r2SCAN predicts that WCo4Al3 in I4/mmm has a net magnetic moment μ of 0.4 μB per atom.

HSE06 predicts that Ni5In in P-62m has a net magnetic moment μ of 0.6 μB per atom.

PBEsol predicts that Mn4STe3 in #160 (on the lattice of Zn4STe3) has a net magnetic moment μ of 2.3 μB per atom.

HSE03 predicts that Fe3SnAl2 in #123 (on the lattice of Fe3GaAl2) (remark: doubtful: the cell isn't fully relaxed) has a net magnetic moment μ of 1.1 μB per atom.